According to r²SCAN, a neutral Li vacancy defect (v_{Li}) in KLi2As (space group Pmmn) (in the lithium-rich limit) has an energy of formation with atoms fixed at their unrelaxed positions of 2.05 eV.
According to r²SCAN, a neutral Ni vacancy defect (v_{Ni}) in Y2NiPt3Si4 (space group P-4m2) (in the nickel-rich limit) has an energy of formation with atoms fixed at their unrelaxed positions of 1.31 eV and a change in total magnetization of 0.0 μ_B.
At the r²SCAN level, a neutral Cu vacancy defect (v_{Cu}) in Ba2SrCu3F14 (space group C2/c) (Wyckoff position 4a at (0, 0, 0), Cu-rich limit) shows an energy of formation with atoms fixed at their unrelaxed positions of 7.18 eV.
According to r²SCAN, a neutral Ge vacancy in Co6Al5Ge (space group Cmmm) (Ge-rich) (remark: ends as Co on Ge's site beside a vacancy of Co) has an energy of formation with atoms fixed at their unrelaxed positions of 3.01 eV and a change in total magnetization of 2.1 μ_B.
According to r²SCAN, a neutral Mg vacancy in clinoenstatite (MgSiO3) (space group P21/c) (site 4e at 0.24 0.01 0.46, Mg-rich) has an energy of formation with atoms fixed at their unrelaxed positions of 10.52 eV and a change in total magnetization of 2 μ_B.
According to r²SCAN, a neutral Sn vacancy defect (v_{Sn}) in Bi12SnO20 (space group I23) (in the tin-rich limit) has an energy of formation with atoms fixed at their unrelaxed positions of 10.25 eV and a change in total magnetization of 2 μ_B.
At the r²SCAN level, a neutral Zr vacancy defect (v_{Zr}) in Zr3Co (space group Cmcm) (8f site at (0, 0.37, 0.06), Zr-rich conditions) shows an energy of formation with atoms fixed at their unrelaxed positions of 3.13 eV and a change in total magnetization of 0.5 μ_B.
According to r²SCAN, a neutral B vacancy defect (v_{B}) in YCo12B6 (space group R-3m) (in the boron-rich limit) has an energy of formation with atoms fixed at their unrelaxed positions of 2.19 eV and a change in total magnetization of 4.8 μ_B.
At the r²SCAN level, a neutral Hf vacancy defect (v_{Hf}) in FeB-type hafnium monosilicide (in the hafnium-rich limit) shows an energy of formation with atoms fixed at their unrelaxed positions of 3.87 eV.
According to r²SCAN, a neutral Pd vacancy defect (v_{Pd}) in MgPd2 (space group Pnma) (4c site (0.16, 0.25, 0.43), under Pd-rich conditions) has an energy of formation with atoms fixed at their unrelaxed positions of 1.40 eV and a change in total magnetization of 0.0 μ_B.
At the r²SCAN level, a neutral O vacancy defect (v_{O}) in scandium sulphate (Sc2(SO4)3) (space group R-3c) (36f site at (0.03, 0.21, 0.2), O-rich conditions) shows an energy of formation with atoms fixed at their unrelaxed positions of 3.72 eV and a change in total magnetization of 0.0 μ_B.
At the r2SCAN+rVV10 level, a neutral Se vacancy in zinc-blende MgSe (space group F-43m) (Se-rich) shows an energy of formation with atoms fixed at their unrelaxed positions of 4.90 eV and a change in total magnetization of 0.0 μ_B.
At the r²SCAN level, a neutral Al vacancy defect (v_{Al}) in β-Ca3Al2N4 (in the aluminum-rich limit) shows an energy of formation with atoms fixed at their unrelaxed positions of 8.57 eV and a change in total magnetization of 3 μ_B.
At the r²SCAN level, a neutral Mg vacancy in EuMgSi (space group Pnma) (Mg-rich) shows an energy of formation with atoms fixed at their unrelaxed positions of 1.80 eV and a change in total magnetization of -1.9 μ_B.
According to r2SCAN+rVV10, a neutral As vacancy defect (v_{As}) in Al2SbAs (space group I-42d) (in the arsenic-rich limit) has an energy of formation with atoms fixed at their unrelaxed positions of 4.81 eV and a change in total magnetization of 1 μ_B.
According to r²SCAN, a neutral Sr vacancy defect (v_{Sr}) in SrGa4O7 (space group C2/c) (in the strontium-rich limit) has an energy of formation with atoms fixed at their unrelaxed positions of 12.06 eV.
At the r²SCAN level, a neutral P vacancy defect (v_{P}) in Cu2P7 (space group C2/m) (under P-rich conditions, 4i site with fractional coordinates 0.47, 0, 0.64) shows an energy of formation with atoms fixed at their unrelaxed positions of 2.27 eV and a change in total magnetization of 1 μ_B.
According to r2SCAN+U, a neutral Ni vacancy in LaNiO2 (space group P4/mmm) (Ni-rich) has an energy of formation with atoms fixed at their unrelaxed positions of 0.18 eV and a change in total magnetization of 1.5 μ_B.
According to r²SCAN, a neutral Ti vacancy defect (v_{Ti}) in Ti6PdAl3 (space group P2_1/m) (2e site (0.6, 0.25, 0.23), under Ti-rich conditions) has an energy of formation with atoms fixed at their unrelaxed positions of 2.16 eV and a change in total magnetization of 1.1 μ_B.
According to r²SCAN, a neutral Se vacancy in LaCuSe2 (space group P21/c) (site 4e at 0.41 0.11 0.72, Se-rich) has an energy of formation with atoms fixed at their unrelaxed positions of 4.05 eV and a change in total magnetization of 0.0 μ_B.
At the r²SCAN level, a neutral Ge vacancy defect (v_{Ge}) in BaMgGe (space group P4/nmm) (in the germanium-rich limit) shows an energy of formation with atoms fixed at their unrelaxed positions of 3.00 eV.
At the r²SCAN level, a neutral O vacancy defect (v_{O}) in bismuth orthotantalate (BiTaO4) (space group Pnna) (8e site (0.08, 0.1, 0.91), under O-rich conditions) shows an energy of formation with atoms fixed at their unrelaxed positions of 5.12 eV and a change in total magnetization of 0.0 μ_B.
According to r²SCAN, a neutral Sn vacancy defect (v_{Sn}) in alpha-CoSn3 (Wyckoff site 16g, x = 0.17, y = 0.2, z = 0.7, tin-rich environment) has an energy of formation with atoms fixed at their unrelaxed positions of 1.42 eV and a change in total magnetization of 0.0 μ_B.
At the r²SCAN level, a neutral Rh vacancy defect (Va_{Rh}) in VRhAs (space group Pnma) (in the rhodium-rich limit) shows an energy of formation with atoms fixed at their unrelaxed positions of 1.84 eV.